Calculated properties

Within PBEsol, monoclinic LaY₃Si₆N₈O₆ [Cm] is found to have a La-site bond length averaged over the 9 nearest neighbours of 2.643 Å.